Calculated properties

trigonal Se₃Sn₂Te (P3m1) by rev-vdW-DF2 → DOS within ~0.2 eV of E_F 0.524 states/eV per atom
monoclinic Ni₂Se₃ (P2₁/m), using the Ti₂Se₃ cell parameters by LDA → DOS within ~0.2 eV of E_F 0.847 states/eV per atom
hexagonal Pd₂YZn (P6₃/mmc) by rMS-RPBEl → DOS within ~0.2 eV of E_F 0.452 states/eV per atom, total energy with respect to the Pmma structure -115.5 meV per atom
D019 Ir₃W, +1.6% (11-20) biaxial strain by vdW-DF-cx → DOS within ~0.2 eV of E_F 0.566 states/eV per atom
orthorhombic B₄Mn₂Mo (Immm) by GGA-PBEsol → DOS within ~0.2 eV of E_F 0.346 states/eV per atom, spin polarisation in the vicinity of the Fermi level -37.45 %, maximum atom-resolved spin moment 1.711 μB
tetragonal BiLaPd₆ (P4/mmm) by WC → DOS within ~0.2 eV of E_F 0.301 states/eV per atom
ErSH (P-6m2) by v2-sregTM → DOS within ~0.2 eV of E_F 0.738 states/eV per atom, mean carrier speed at the Fermi energy 0.430 10⁵ m/s, spin polarisation in the vicinity of the Fermi level -98.44 %, maximum atom-resolved spin moment 2.962 μB
cubic CoTa₇ (Pm-3) by r²SCAN → DOS within ~0.2 eV of E_F 0.920 states/eV per atom, Voigt–Reuss–Hill shear modulus 80.89 GPa, Young's modulus (Voigt–Reuss–Hill average) 215.0 GPa, C11 341.4 GPa, C12 144.0 GPa, C44 70.80 GPa